{"formula": "ZnGeFe4O8", "sg": "F-43m", "xc": "RPBE", "remark": "doubtful: it includes the strain energy of another functional's geometry", "formation energy [eV/atom]": -1.1}
{"formula": "Li3Cl2I", "sg": "#139", "xc": "PBEsol", "formation energy [eV/atom]": -1.7}
{"formula": "Al3In5P2As2Sb4", "sg": "#8", "xc": "PET-OMat-S+D3(BJ) (machine-learned potential)", "formation energy [eV/atom]": -0.1}
{"formula": "PbSn", "sg": "#8", "xc": "PET-OMat-S (machine-learned potential)", "formation energy [eV/atom]": 0.2}
{"formula": "RuCoAl2", "sg": "P4/mmm", "xc": "SevenNet-l3i5 (machine-learned potential)", "formation energy [eV/atom]": -0.7}
{"formula": "Cd2MgZnS3Te", "sg": "#6", "xc": "PET-MAD-S 1.6 (machine-learned potential)", "formation energy [eV/atom]": -1.0}
{"formula": "A15 Nb3Sb", "xc": "PET-OMat-S (machine-learned potential)", "formation energy [eV/atom]": -0.3}
{"formula": "Sc2Al3InN6", "sg": "#12", "xc": "r²SCAN", "formation energy [eV/atom]": -1.2}
{"formula": "Ge2Sc2Te5", "sg": "P-3m1", "xc": "r²SCAN", "remark": "doubtful: it includes the strain energy of another functional's geometry", "formation energy [eV/atom]": -0.8}
{"formula": "Cs2HfF6", "sg": "P-3m1", "xc": "vdW-DF-C09", "formation energy [eV/atom]": -3.8}
{"formula": "Sb2STe2", "sg": "R3m", "case": "sheet, 1 layer", "xc": "PET-OMAD-S+D3(BJ) (machine-learned potential)", "formation energy [eV/atom]": 0.0}
{"formula": "Na2TeO3", "sg": "#147", "xc": "PBEsol", "formation energy [eV/atom]": -1.5, "observed": "Na2TeO3 (P21/c): formation enthalpy = -1003 kJ/mol"}